Task: estimate the DFT-HSE06 result for monoclinic TbBiI$_{6}$ in #5 (remark: 4f levels left out).
Answer: calculated band gap 3.49 eV

Task: estimate the r2SCAN+rVV10 result for monoclinic Rb$_{3}$PmAc$_{2}$Se$_{6}$ in #12.
Answer: CBM effective mass 0.56 mₑ

Task: estimate the r2SCAN+U result for monoclinic Ga$_{2}$V$_{2}$O$_{7}$ in #15.
Answer: effective density of states for holes at T = 300 K 1.1e+20 cm^-3, spacing between the uppermost valence band and the next one of like spin 0.00 eV and splitting between the highest spin-up and highest spin-down valence states 2.38 eV

Task: estimate the DFT-r2SCAN result for orthorhombic La$_{2}$PdAu in #38.
Answer: intraband plasma frequency 4.30 eV, square root of the mean-square Fermi velocity 4.43 ×10⁵ m/s, λ × ρ$_{0}$ 12.8 ×10⁻¹⁶ Ω m², ω$_{p}$,min 3.98 eV, largest principal plasma frequency 4.67 eV and best-axis ρλ 11.0 ×10⁻¹⁶ Ω m²

Task: estimate the DFT-r2SCAN result for ScCoGa5 in P4/mmm.
Answer: real part ε$_{1}$ of the complex permittivity for 633 nm light 8.2 and imaginary relative permittivity (2nk) at 633 nm 22

Task: estimate the r2SCAN+U result for Rb3UF8 in I4/mmm.
Answer: spacing between the uppermost valence band and the next one of like spin 2.08 eV and splitting between the highest spin-up and highest spin-down valence states 2.10 eV

Q: What does DFT-r2SCAN give for tetragonal ScNi$_{2}$P$_{2}$ in #129?
A: The interband part of Im ε(ω) at a photon energy of 3 eV is 13 and the interband part of Im ε(ω) at a photon energy of 5 eV is 7.3.

Task: estimate the DFT-r2SCAN result for tetragonal La$_{2}$ScZrO in #123.
Answer: interband part of Im ε(ω) at a photon energy of 3 eV 9.8 and interband part of Im ε(ω) at a photon energy of 5 eV 5.0

Task: estimate the DFT-r2SCAN result for tetragonal La$_{2}$Ni$_{4}$ZnSi$_{3}$ in #115.
Answer: 3d orbital population per Zn atom (occupied states) 9.9, band center ε_3d − E$_{F}$ of occupied Zn states -7.49 eV, 3p orbital population per Si atom (occupied states) 3.1 and band center ε_3p − E$_{F}$ of occupied Si states -3.10 eV

Task: estimate the DFT-r2SCAN result for hexagonal Y$_{3}$(SeO$_{3}$)$_{4}$F in #173.
Answer: formation enthalpy -2.21 eV atom⁻¹

Task: estimate the DFT-HSE06 result for Cu2CdSnTe4 in I-42m.
Answer: calculated band gap 0.71 eV

Task: estimate the DFT-r2SCAN result for orthorhombic V$_{6}$WRu$_{5}$ in #65.
Answer: μ_W -0.27 μ_B

Task: estimate the DFT-r2SCAN result for orthorhombic Mg$_{3}$Pd$_{2}$Zn$_{3}$ in #63.
Answer: unscreened Drude plasma energy 6.35 eV, smallest eigenvalue of the unscreened plasma frequency tensor 5.54 eV, lowest plasmon energy 12.15 eV, −ε′/ε″ (633 nm) 1.7, α$_{s}$ (opaque sample) 23 % and luminous transmittance T$_{lum}$ for a 10 nm thin film 37 %

Task: estimate the DFT-r2SCAN result for hexagonal MoCrP$_{2}$ in #194.
Answer: main component V$_{zz}$ of the EFG tensor at Mo -3.71 ×10²¹ V/m², η$_{Q}$(Mo) 0.09, Mo NQCC (absolute value) 1.97 MHz, highest Mo NQR frequency 0.591 MHz, main component V$_{zz}$ of the EFG tensor at Cr -3.06 ×10²¹ V/m² and η$_{Q}$(Cr) 0.35

Task: estimate the r2SCAN+rVV10 result for rhombohedral Tl$_{3}$Bi$_{3}$ZrTe$_{8}$ in #166.
Answer: ⟨V$_{Bader}$⟩(Tl) 31.5 Å^3, ⟨V$_{Bader}$⟩(Bi) 26.6 Å^3, ⟨V$_{Bader}$⟩(Zr) 15.8 Å^3 and ⟨V$_{Bader}$⟩(Te) 42.2 Å^3

Task: estimate the r2SCAN+U result for triclinic In$_{2}$USnBr$_{8}$ in #2.
Answer: calculated minimum direct band gap 1.16 eV and bandgap calculated with spin–orbit coupling (SOC) 1.04 eV

Task: estimate the DFT-r2SCAN result for B2 ScRh.
Answer: Sc 3d contribution to N(E$_{F}$) in states per eV per Sc atom 0.20 and Rh 4d contribution to N(E$_{F}$) in states per eV per Rh atom 0.22

Q: What does r2SCAN+U give for Ac3CuMn2O9 in P-3m1?
A: The electronic DOS at the Fermi energy is 0.058 per eV per atom.

Task: estimate the DFT-r2SCAN result for Ba3In2(PO4)4 in P21/c.
Answer: C$_{11}$ 56.4 GPa, C$_{12}$ 39.4 GPa, C$_{13}$ 49.3 GPa, C$_{22}$ 100 GPa, C$_{23}$ 32.3 GPa and C$_{33}$ 169 GPa

Q: What does DFT-r2SCAN give for the 193Ir Mössbauer spectrum of cubic ScRuIrSn in #216?
A: The isomeric shift of iridium referred to Ir metal is -0.65 mm/s and the iridium quadrupole splitting Δ is 0.00 mm/s.

Task: estimate the DFT-r2SCAN result for ZrTaNb in Imma.
Answer: unscreened Drude plasma energy 3.93 eV, smallest eigenvalue of the unscreened plasma frequency tensor 3.42 eV, lowest plasmon energy 18.65 eV, α$_{s}$ (opaque sample) 36 %, luminous transmittance T$_{lum}$ for a 10 nm thin film 13 % and width of the hyperbolic region 0.00 eV

Q: What does DFT-r2SCAN give for tetragonal Zr$_{2}$VAgN in #123?
A: The 4d orbital population per Zr atom (occupied states) is 2.9, the band center ε_4d − E$_{F}$ of occupied Zr states is -2.29 eV, the 3d orbital population per V atom (occupied states) is 3.7, the band center ε_3d − E$_{F}$ of occupied V states is -1.68 eV, the 4d orbital population per Ag atom (occupied states) is 9.7 and the band center ε_4d − E$_{F}$ of occupied Ag states is -5.25 eV.

Q: What does DFT-r2SCAN give for orthorhombic La$_{3}$NbO$_{7}$ in #63?
A: The ⟨V$_{Bader}$⟩(La) is 18.4 Å^3, the ⟨V$_{Bader}$⟩(Nb) is 8.9 Å^3 and the ⟨V$_{Bader}$⟩(O) is 14.4 Å^3.

Q: What does DFT-r2SCAN give for monoclinic KBe$_{2}$InF$_{8}$ in #12?
A: The mean net atomic charge of K from Bader analysis is 0.93 e, the mean net atomic charge of Be from Bader analysis is 1.78 e, the mean net atomic charge of In from Bader analysis is 2.25 e and the mean net atomic charge of F from Bader analysis is -0.84 e.